GGA-PBEsol gives Sc2Al3SiGe in P-1, triclinic (+4.5% biaxial strain in the (001) plane) a V/N of 18.2 A^3/atom.
r²SCAN predicts that Sr4CrFeO6 in C2/m (-1.6% uniaxial strain along [001]) has a V/N of 14.8 A^3/atom.
HSE gives NiPd4In in Cmmm, orthorhombic a V/N of 15.2 A^3/atom.
r²SCAN predicts that RuCu3Al8 in C222, orthorhombic (+3.6% biaxial strain in the (010) plane) has a V/N of 15.2 A^3/atom.